Simulation summary

Crystal  System  Method  Remark  Result
gaseous BCl(NH3)  name: amminechloroboron  PBE0-D3(BJ)//ωB97X-D3(BJ)  not checked against measurements; the ion is at best metastable  anion vertical detachment energy (anion consists of loosely bound fragments) 1.86 eV
gaseous TiF(NH3)  name: amminefluorotitanium  CCSD(T)//ωB97X-D3(BJ)  not checked against measurements; spin-contaminated  vertical detachment energy of the anion 0.66 eV
gaseous Zr(NMe2)(OH)  name: (dimethylamido)(hydroxo)zirconium  PBE0-D3(BJ)//ωB97X-D3(BJ)  not checked against measurements  vertical detachment energy of the anion 0.44 eV
gaseous PtMe2(cod)  name: (1,5-cyclooctadiene)dimethylplatinum  ωB97M-V//ωB97X-D3(BJ)  not checked against measurements; more diffuse functions might bind the anion more; the ion is at best metastable  vertical detachment energy of the anion 0.15 eV
gaseous HfF4(NHMe2)  name: (dimethylamine)tetrafluorohafnium  B2GP-PLYP-D3(BJ)//ωB97X-D3(BJ)  not checked against measurements; the ion is at best metastable  vertical detachment energy of the anion 0.85 eV
gaseous CHF2Br  name: bromodifluoromethane  CCSD(T)//ωB97X-D3(BJ)  not checked against measurements; not a one-electron transition, so may not be a spectrum's first strong band  anion vertical detachment energy (anion consists of loosely bound fragments) 3.80 eV
gaseous TaS  name: tantalum monosulfide  ωB97M-V//ωB97X-D3(BJ)  not checked against measurements; includes a large, rough spin-orbit shift; spin-contaminated  vertical detachment energy of the anion 1.29 eV
gaseous TiCl3(OPh)  name: trichloro(phenoxo)titanium  ωB97M-V//ωB97X-D3(BJ)  not checked against measurements; far from the other functionals  vertical detachment energy of the anion 3.30 eV
gaseous HfCpF3  name: (cyclopentadienyl)trifluorohafnium  PBE0-D3(BJ)//ωB97X-D3(BJ)  not checked against measurements; the ion is at best metastable  vertical detachment energy of the anion 1.25 eV
gaseous VS2  name: vanadium disulfide  B2GP-PLYP-D3(BJ)//ωB97X-D3(BJ)  not checked against measurements; spin-contaminated; not a one-electron transition, so may not be a spectrum's first strong band  vertical detachment energy of the anion 3.13 eV
gaseous c-C5F8  name: octafluorocyclopentene  r2SCAN-D4//ωB97X-D3(BJ)  not checked against measurements  vertical detachment energy of the anion 2.25 eV
gaseous CrO2(NH2)2  name: diamidodioxochromium  PBE0-D3(BJ)//ωB97X-D3(BJ)  not checked against measurements; the double hybrid and the other functionals disagree  vertical detachment energy of the anion 3.03 eV
gaseous Mo(PMe3)  name: (trimethylphosphine)molybdenum  CCSD(T)//ωB97X-D3(BJ)  not checked against measurements  vertical detachment energy of the anion 0.31 eV
gaseous PtOBr  name: bromooxoplatinum  ωB97M-V//ωB97X-D3(BJ)  not checked against measurements  vertical detachment energy of the anion 3.70 eV
gaseous Ru(Me-amd)2  name: bis(N,N'-dimethylacetamidinato)ruthenium  r2SCAN-D4//ωB97X-D3(BJ)  not checked against measurements; more diffuse functions might bind the anion more  vertical detachment energy of the anion 0.38 eV
gaseous GaH(NH3)  name: amminehydridogallium  CCSD(T)//ωB97X-D3(BJ)  not checked against measurements; the ion is at best metastable  anion vertical detachment energy (anion consists of loosely bound fragments) 0.28 eV
gaseous CHFClI  name: chlorofluoroiodomethane  CCSD(T)//ωB97X-D3(BJ)  not checked against measurements; not a one-electron transition, so may not be a spectrum's first strong band  anion vertical detachment energy (anion consists of loosely bound fragments) 3.39 eV
gaseous Co(NMe2)  name: (dimethylamido)cobalt  PBE0-D3(BJ)//ωB97X-D3(BJ)  not checked against measurements  vertical detachment energy of the anion 1.11 eV
gaseous W(NH2)  name: amidotungsten  ωB97M-V//ωB97X-D3(BJ)  not checked against measurements  vertical detachment energy of the anion 1.02 eV
gaseous FeBr(CO)3  name: bromotricarbonyliron  r2SCAN-D4//ωB97X-D3(BJ)  not checked against measurements  vertical detachment energy of the anion 3.32 eV
gaseous BCl2(NHMe)  name: dichloro(methylamino)borane  PBE0-D3(BJ)//ωB97X-D3(BJ)  not checked against measurements; the ion is at best metastable  vertical detachment energy of the anion 0.77 eV
gaseous CrO2  name: chromium dioxide  CCSD(T)//ωB97X-D3(BJ)  not checked against measurements; spin-contaminated  vertical detachment energy of the anion 2.49 eV
gaseous BMe2(OAc)  name: (acetato)dimethylborane  ωB97M-V//ωB97X-D3(BJ)  not checked against measurements; the ion is at best metastable  vertical detachment energy of the anion 1.01 eV
gaseous WCp(CO)  name: carbonyl(cyclopentadienyl)tungsten  PBE0-D3(BJ)//ωB97X-D3(BJ)  not checked against measurements; a ground state's spin is unsure; not a one-electron transition, so may not be a spectrum's first strong band; the ion may have a lower form  vertical detachment energy of the anion 1.04 eV